| Compound | Space group | Case | Functional | E_vac − EF [eV] |
|---|---|---|---|---|
| MnFeCo2 | #123 | (210) facet | r2SCAN meta-GGA | 4.11 |